Task: estimate the r2SCAN meta-GGA result for 3C-SiC [F-43m].
Answer: lattice constant a 4.354 Å
In experiments on SiC (F-43m), a = 4.36 Å (β (cubic)).